r²SCAN run on monoclinic Ga2Si2O7 (C2/c), element: Si finished: mean screening shift of the Si 2p3/2 core level = 2.31 eV